With DFT-r2SCAN, we obtain for the La-Ni-Cu compound La2Ni2Cu in P4/mbm, no. 127 an energy of formation of -0.17 eV/atom.